| formula | space group | case | theory | remark | result |
|---|---|---|---|---|---|
| Au₂Sr₄BaO₈ | I4/mmm | point defect Oᵢ | r2SCAN with HSE06 band edges | - | (0/-1) acceptor level above the valence band 0.44 eV; (0/-1) acceptor level below the conduction band 2.58 eV; (-1/-2) double acceptor level above the valence band 1.71 eV; (-1/-2) double acceptor level below the conduction band 1.31 eV |
| InTa(PO4)2(SO4) | Cc | O vacancy, site 4a at 0.44 0.45 0.36 | HSE06 hybrid DFT | further charges may be stable | (+2/0) transition level above the valence band 3.11 eV; (+2/0) transition level below the conduction band 1.93 eV |
| AgHg2AlS4 | I-42m | Si on Al's site | HSE06 hybrid DFT | - | (+1/0) donor level above the valence band 1.57 eV; (+1/0) donor level below the conduction band 0.00 eV |
| ordered BaZr₀.₅Ti₀.₅O₃ | Fm-3m | point defect Nb_Zr | HSE06 hybrid DFT | - | (+1/0) donor level above the valence band 3.75 eV; (+1/0) donor level below the conduction band 0.11 eV |
| CdCuAgSiSe₄ | I-4 | point defect Pm_Cd | r2SCAN with HSE06 band edges | 4f levels left out | (+1/0) donor level above the valence band 1.36 eV; (+1/0) donor level below the conduction band 0.01 eV |
| Zr₂Ba₃O₇ | I4/mmm | point defect Zrᵢ | DD-RSH-CAM | - | (+4/+2) transition level above the valence band 5.33 eV; (+4/+2) transition level below the conduction band 0.60 eV |
| AlScTeO₆ | P-31c | point defect V_Te | HSE06 hybrid DFT | further charges may be stable | (-2/-4) transition level above the valence band 3.12 eV; (-2/-4) transition level below the conduction band 2.18 eV; (-4/-6) transition level above the valence band 3.71 eV; (-4/-6) transition level below the conduction band 1.58 eV |
| C₆H₂PO₂F₅ | P2₁ | point defect V_F, site 2a: 0.21 0.46 0.24 | DD-RSH-CAM | - | (0/-1) acceptor level above the valence band 4.66 eV; (0/-1) acceptor level below the conduction band 2.71 eV |
| SmOF | R-3m | point defect V_O | r2SCAN with HSE06 band edges | further charges may be stable; 4f levels left out | (-1/-2) double acceptor level above the valence band 5.71 eV; (-1/-2) double acceptor level below the conduction band 0.53 eV |
| MgO | - | point defect Alᵢ | r2SCAN with HSE06 band edges | further charges may be stable | (+3/+2) triple donor level above the valence band 4.44 eV; (+3/+2) triple donor level below the conduction band 2.10 eV; (+2/+1) double donor level above the valence band 4.82 eV; (+2/+1) double donor level below the conduction band 1.72 eV; (+1/0) donor level above the valence band 6.49 eV; (+1/0) donor level below the conduction band 0.05 eV |
| monoclinic HfO2 | P21/c | interstitial Mo | r2SCAN with HSE06 band edges | further charges may be stable | (+6/+5) transition level above the valence band 0.48 eV; (+6/+5) transition level below the conduction band 5.21 eV; (+5/+4) transition level above the valence band 1.36 eV; (+5/+4) transition level below the conduction band 4.33 eV; (+4/+3) transition level above the valence band 1.94 eV; (+4/+3) transition level below the conduction band 3.75 eV |
| CuAu-ordered In₀.₅Al₀.₅As | - | point defect Mg_In | HSE06 hybrid DFT | - | (0/-1) acceptor level above the valence band 0.04 eV; (0/-1) acceptor level below the conduction band 1.49 eV |